SnGe7Se8 in Cm, +0.8% biaxial strain in the (001) plane | r2SCAN+rVV10 | electron effective mass: 0.25 electron masses
ZrHfSe4 in Pc, (010)-plane biaxial strain: +2% | HSE06@PBE | calculated band gap: 1.69 eV
V4TiSi3 in I4/mcm, (001)-plane biaxial strain: -1.5% | PBE | strain normal to the (001) plane: 1.123 %
Sr2PdAu3Ge4 in Ibam, Ibam order with 50% unlike pairs | PET-OMat-S (machine-learned potential) | bulk modulus: 67 GPa
Zr2SrBaO6 in Fm-3m | PBE | calculated band gap: 3.24 eV
TiBiFe2O6 in R3, -3% biaxial strain in the (11-20) plane | PBEsol | volume: 10.9 Å³ per atom
BiAuTe2 in R3m | PBEsol | formation energy: 0.01 eV per atom
AlCu2Pt in C2/m, +1% uniaxial deformation along [100] | PBE | calculated band gap: 0.00 eV
SnCu6Ge in Pmm2, uniaxial strain ∥ [010]: +1.6%, transverse dimensions constant | PBE | mean distance to the nearest neighbour: 2.639 Å | shortest distance from Ge to its first shell of neighbours: 2.637 Å | longest distance from Ge to its first shell of neighbours: 2.818 Å
L12 Ni3Ge | PBEsol (remark: doubtful) | density of states within about 0.2 eV of the Fermi level: 0.481 states/eV per atom
FePtNi6 in Pmm2, +1.5% biaxial strain in the (001) plane | PBEsol | volume: 11.3 Å³ per atom
Al2AsSb in P-4m2, with the lattice vectors of Al2PSb | HSE06 | calculated band gap: 1.37 eV
Al4P2AsSb in Pmm2 | PBEsol | electron effective mass: 0.27 electron masses
Cd2Sn2S3Se in Cm | PBEsol | mean distance from the Cd site to its 6 nearest neighbours: 2.759 Å
AlInN2 in P-6m2 | PBE+D3(BJ) (remark: doubtful: it includes the strain energy of another functional's geometry) | formation energy: -0.32 eV per atom
AlGaSbAs in R3m | HSE06@PBE | calculated smallest direct gap: 0.993 eV